Simulation summary

According to HSE06 hybrid DFT, a manganese atom occupying a gallium lattice site (Mn_{Ga}) in gallium nitride (GaN) (charge -1, spin 5/2, about C3v symmetry, nucleus: Ga with 4 N at 1.91 to 1.97 Å, 3.18 Å from the atom with the most spin, mean of 3 alike) has a CQ(⁶⁹Ga) of -12.5 MHz, a quadrupole asymmetry parameter of 0.18, an atomic spin population (Voronoi partitioning) of 0.008 electrons, a spin-up minus spin-down s occupation in the atom's PAW sphere of 0.002 electrons, a p contribution to the site's PAW-sphere spin magnetisation of 0.003 electrons and a d-orbital spin population in the atom's PAW sphere of 0.002 electrons.